| Compound | Case | Functional | Remark | Activation barrier from the adsorbed state [eV] | Apparent activation energy (TS relative to the separated reactants) [eV] | Ea,rev (from adsorbed products) [eV] |
|---|---|---|---|---|---|---|
| Cl-terminated Si0.75Ge0.25(001)-(2×1), pseudomorphically strained to Si (−1.0%) | reaction H2(g) + Cl* → H* + HCl(g) (exchange with a surface group; the two bonds swap partners) at a surface Si atom, 2.36 nm² supercell | HSE06-D3(BJ)//r2SCAN+rVV10 | not checked against measurements; one random arrangement of the alloy | 1.99 | 1.94 | 1.41 |